ThCuFrS3 (space group Cmcm, no. 63) was studied in r2SCAN+rVV10, where its mean net atomic charge of Fr from Bader analysis equals 0.83 e, its mean net atomic charge of Cu from Bader analysis equals 0.43 e, its mean net atomic charge of Th from Bader analysis equals 2.32 e and its mean net atomic charge of S from Bader analysis equals -1.19 e.

Zn7Au4Cu (space group P-1, no. 2) was studied in r²SCAN, where its mean net atomic charge of Cu from Bader analysis equals -0.04 e, its mean net atomic charge of Au from Bader analysis equals -0.67 e and its mean net atomic charge of Zn from Bader analysis equals 0.39 e.

Fe3Ti2Hf (space group P4/mmm, no. 123) was studied in r²SCAN, where its mean net atomic charge of Hf from Bader analysis equals 1.29 e, its mean net atomic charge of Ti from Bader analysis equals 1.29 e and its mean net atomic charge of Fe from Bader analysis equals -1.29 e.

SnCdCa2Cl8 (space group P2/m, no. 10) was studied in r2SCAN+rVV10, where its mean net atomic charge of Ca from Bader analysis equals 1.61 e, its mean net atomic charge of Cd from Bader analysis equals 1.26 e, its mean net atomic charge of Sn from Bader analysis equals 1.38 e and its mean net atomic charge of Cl from Bader analysis equals -0.73 e.

Within r²SCAN, HfRu2Si (space group Cmcm, no. 63) is found to have a mean net atomic charge of Ru from Bader analysis of -0.97 e, a mean net atomic charge of Hf from Bader analysis of 1.69 e and a mean net atomic charge of Si from Bader analysis of 0.25 e.

TiVFe2 (space group Fm-3m) was studied in r²SCAN, where its mean net atomic charge of Ti from Bader analysis equals 1.23 e, its mean net atomic charge of V from Bader analysis equals 0.75 e and its mean net atomic charge of Fe from Bader analysis equals -0.99 e.

Zr2Se (space group P4/nmm) was studied in r²SCAN, where its mean net atomic charge of Zr from Bader analysis equals 0.66 e and its mean net atomic charge of Se from Bader analysis equals -1.31 e.

SnAl2Ba3Ge (space group Imm2, no. 44) was studied in r²SCAN, where its mean net atomic charge of Ba from Bader analysis equals 1.18 e, its mean net atomic charge of Al from Bader analysis equals 0.22 e, its mean net atomic charge of Sn from Bader analysis equals -1.95 e and its mean net atomic charge of Ge from Bader analysis equals -2.03 e.

Ba6Sb2I3Cl (space group C2/m) was studied in r2SCAN+rVV10, where its mean net atomic charge of Ba from Bader analysis equals 1.27 e, its mean net atomic charge of Sb from Bader analysis equals -1.91 e, its mean net atomic charge of I from Bader analysis equals -0.94 e and its mean net atomic charge of Cl from Bader analysis equals -0.98 e.

Os4PrSb12 (space group Im-3, no. 204) was studied in r²SCAN, where its mean net atomic charge of Pr from Bader analysis equals 1.63 e, its mean net atomic charge of Os from Bader analysis equals -0.71 e and its mean net atomic charge of Sb from Bader analysis equals 0.10 e.

Within r²SCAN, Rh12Y2P7 (space group P-3, no. 147) is found to have a mean net atomic charge of Y from Bader analysis of 1.81 e, a mean net atomic charge of Rh from Bader analysis of -0.19 e and a mean net atomic charge of P from Bader analysis of -0.19 e.

Ti3NiS6 (space group P-31c, no. 163) was studied in r²SCAN, where its mean net atomic charge of Ni from Bader analysis equals 0.72 e, its mean net atomic charge of Ti from Bader analysis equals 1.77 e and its mean net atomic charge of S from Bader analysis equals -1.01 e.

Zn3AuIr2Y3 (space group P-62m, no. 189) was studied in r²SCAN, where its mean net atomic charge of Y from Bader analysis equals 1.71 e, its mean net atomic charge of Ir from Bader analysis equals -1.91 e, its mean net atomic charge of Au from Bader analysis equals -1.35 e and its mean net atomic charge of Zn from Bader analysis equals 0.01 e.

HgAgBrF2 (space group P2_1/m, no. 11) was studied in r2SCAN+rVV10, where its mean net atomic charge of Ag from Bader analysis equals 0.71 e, its mean net atomic charge of Hg from Bader analysis equals 1.06 e, its mean net atomic charge of Br from Bader analysis equals -0.34 e and its mean net atomic charge of F from Bader analysis equals -0.72 e.

Within r²SCAN, Mn2Ba3S7 (space group I4/mmm, no. 139) is found to have a mean net atomic charge of Ba from Bader analysis of 1.50 e, a mean net atomic charge of Mn from Bader analysis of 1.33 e and a mean net atomic charge of S from Bader analysis of -1.02 e.

NbCr2B4 (space group Immm) was studied in r²SCAN, where its mean net atomic charge of Nb from Bader analysis equals 1.47 e, its mean net atomic charge of Cr from Bader analysis equals 0.90 e and its mean net atomic charge of B from Bader analysis equals -0.82 e.

Within r2SCAN+rVV10, C10H19Br2N3 (space group P2_1, no. 4) is found to have a mean net atomic charge of C from Bader analysis of 0.21 e, a mean net atomic charge of H from Bader analysis of 0.17 e, a mean net atomic charge of N from Bader analysis of -1.26 e and a mean net atomic charge of Br from Bader analysis of -0.74 e.

W6VTa (space group P4/mmm, no. 123) was studied in r²SCAN, where its mean net atomic charge of Ta from Bader analysis equals 0.79 e, its mean net atomic charge of V from Bader analysis equals 0.86 e and its mean net atomic charge of W from Bader analysis equals -0.27 e.

TiRbBr3 (space group P-1, no. 2) was studied in r2SCAN+U+rVV10, where its mean net atomic charge of Rb from Bader analysis equals 0.88 e, its mean net atomic charge of Ti from Bader analysis equals 1.44 e and its mean net atomic charge of Br from Bader analysis equals -0.77 e.

Within r²SCAN, NiK3O2 (space group P4_2/mnm, no. 136) is found to have a mean net atomic charge of K from Bader analysis of 0.79 e, a mean net atomic charge of Ni from Bader analysis of 0.28 e and a mean net atomic charge of O from Bader analysis of -1.32 e.

Within r²SCAN, AlNiNb (space group Amm2, no. 38) is found to have a mean net atomic charge of Nb from Bader analysis of 0.66 e, a mean net atomic charge of Ni from Bader analysis of -1.59 e and a mean net atomic charge of Al from Bader analysis of 0.93 e.

C7H5N3O6 (space group P-1, no. 2) was studied in r2SCAN+rVV10, where its mean net atomic charge of C from Bader analysis equals 0.14 e, its mean net atomic charge of H from Bader analysis equals 0.10 e, its mean net atomic charge of O from Bader analysis equals -0.45 e and its mean net atomic charge of N from Bader analysis equals 0.42 e.

Ga2PtNi3 (space group Cmmm, no. 65) was studied in r²SCAN, where its mean net atomic charge of Ni from Bader analysis equals -0.05 e, its mean net atomic charge of Pt from Bader analysis equals -0.88 e and its mean net atomic charge of Ga from Bader analysis equals 0.52 e.

Within r²SCAN, GaCuSrGe2 (space group I-4m2, no. 119) is found to have a mean net atomic charge of Sr from Bader analysis of 1.38 e, a mean net atomic charge of Cu from Bader analysis of -0.14 e, a mean net atomic charge of Ga from Bader analysis of 0.12 e and a mean net atomic charge of Ge from Bader analysis of -0.68 e.